First-principles data

When Cl9 Mg2 Mn1 Tl3 [P-3m1, trigonal] is calculated with r2SCAN+U+rVV10, the electrons per atom (filled shells, Tl 6s) is 2.0, the band centre from the valence band top (filled shells, Tl 6s) is -3.03 eV, the electrons per atom (filled shells, Tl 6p) is 0.7, the electrons per atom (filled shells, Mn 3d) is 5.2, the band centre from the valence band top (filled shells, Mn 3d) is -2.53 eV and the electrons per atom (filled shells, Cl 3p) is 5.6.